rock-salt InP (space group Fm-3m), Ir substituting for In, 12.5% Ir | DFT-PBEsol | density of electronic states g(E) within roughly 0.4 eV on either side of the Fermi level: 0.577 states/eV per atom
Ta2Co (space group I4/mcm) | DFT (LDA) | density of electronic states g(E) within roughly 0.4 eV on either side of the Fermi level: 0.935 states/eV per atom
trigonal Sn5 Te7 (space group P3̄m1), bismuth substitutional on tin (site 2 of 3), 1 of 15 replaced | rVV10 | density of electronic states g(E) within roughly 0.4 eV on either side of the Fermi level: 0.587 states/eV per atom
tetragonal In6 Rh1 (space group P4/mmm), zinc substitutional on indium (site 1 of 3), 4.17% Zn doping | BLYP | density of electronic states g(E) within roughly 0.4 eV on either side of the Fermi level: 0.433 states/eV per atom
monoclinic As1 Ga3 N1 P1 (space group Cm), antimony substitutional on arsenic (site 1 of 2), 1 of 6 replaced | DFT-PBEsol | density of electronic states g(E) within roughly 0.4 eV on either side of the Fermi level: 0.053 states/eV per atom
Se1 Te1 W1, free-standing 2D crystal | mTASK | density of electronic states g(E) within roughly 0.4 eV on either side of the Fermi level: 0.202 states/eV per atom
tetragonal Cu2 Ga1 La2 (space group P4/mbm), indium substitutional on gallium, 1 of 6 replaced | DFT (LDA) | density of electronic states g(E) within roughly 0.4 eV on either side of the Fermi level: 0.765 states/eV per atom
tetragonal Cu1 Nb1 Rh2 (space group P4/mmm) | DFT-HSE06 | density of electronic states g(E) within roughly 0.4 eV on either side of the Fermi level: 0.211 states/eV per atom
V2Mo3 (space group R-3m) | DFT-PBEsol | density of electronic states g(E) within roughly 0.4 eV on either side of the Fermi level: 0.642 states/eV per atom
triclinic Sc6 Se1 Si2 Te3 (space group P1̄), neutral tellurium antisite on the scandium site (next to 1 Se, 2 Si and 3 Te), 36-atom host supercell | TM | density of electronic states g(E) within roughly 0.4 eV on either side of the Fermi level: 0.361 states/eV per atom
AlB2-type MgB2 (space group P6/mmm) | LDA+SOC | density of electronic states g(E) within roughly 0.4 eV on either side of the Fermi level: 0.226 states/eV per atom
Ca3TlN (space group Pm-3m), neutral N vacancy, 40-atom cell | DFT (LDA) | density of electronic states g(E) within roughly 0.4 eV on either side of the Fermi level: 0.712 states/eV per atom
cubic Ba4 O12 Sn3 Sr1 (space group Im3̄m) | DFT-PBEsol | density of electronic states g(E) within roughly 0.4 eV on either side of the Fermi level: 0.766 states/eV per atom
trigonal Mo3 S3 Se5 V1 (space group P3m1), arsenic substitutional on selenium (site 4 of 5), 1 of 15 replaced | rVV10 | density of electronic states g(E) within roughly 0.4 eV on either side of the Fermi level: 0.344 states/eV per atom | near-EF spin polarization: -16.62 % | total spin magnetic moment of the cell: 2.372 Bohr magnetons | largest local magnetic moment (spin contribution): 0.753 Bohr magnetons
trigonal Mo2 P4 Ta1 W1 (space group P3m1), carbon substitutional on phosphorus (next to 3 Mo and 3 Ta), 1 of 16 replaced | TM | density of electronic states g(E) within roughly 0.4 eV on either side of the Fermi level: 0.389 states/eV per atom
CaZr2Pd9 (space group P4/mmm), Mo substituting for Zr, 1 in 4 | EV93 | density of electronic states g(E) within roughly 0.4 eV on either side of the Fermi level: 0.352 states/eV per atom
monoclinic Fe1 Mn2 Ni3 Pd2 (space group P2/m) | r2SCAN+rVV10 (remark: not the ground state) | density of electronic states g(E) within roughly 0.4 eV on either side of the Fermi level: 0.627 states/eV per atom | near-EF spin polarization: -55.55 % | largest local magnetic moment (spin contribution): 3.924 Bohr magnetons
tetragonal Ca1 La6 Te8 (space group I4/mmm) | DFT (LDA) (remark: doubtful) | density of electronic states g(E) within roughly 0.4 eV on either side of the Fermi level: 0.504 states/eV per atom
tetragonal Nb1 Sn1 Ti2 (space group P4₂/mmc), germanium substitutional on tin, 1 of 8 replaced | DFT-r2SCAN | density of electronic states g(E) within roughly 0.4 eV on either side of the Fermi level: 1.280 states/eV per atom
Mo3SnS7Te (space group P3m1), V substituting for Mo (site 1 of 3), 1 in 9 | r2SCAN+rVV10 | density of electronic states g(E) within roughly 0.4 eV on either side of the Fermi level: 0.135 states/eV per atom
orthorhombic Ir1 Te3 Y4 (space group Cmmm) | r2SCAN+SOC | density of electronic states g(E) within roughly 0.4 eV on either side of the Fermi level: 0.572 states/eV per atom
Hf3AlC2 MAX phase (space group P63/mmc), neutral Al vacancy, 36-atom cell | TASK | density of electronic states g(E) within roughly 0.4 eV on either side of the Fermi level: 0.271 states/eV per atom
hexagonal Nb1 Se8 Ti1 W2 (space group P6̄m2), neutral missing tungsten atom, 36-atom host supercell | optB88-vdW | density of electronic states g(E) within roughly 0.4 eV on either side of the Fermi level: 0.570 states/eV per atom
cubic Te1 V3 (space group Pm3̄n), tantalum substitutional on vanadium, 1 of 24 replaced | r2SCAN+rVV10 | density of electronic states g(E) within roughly 0.4 eV on either side of the Fermi level: 0.600 states/eV per atom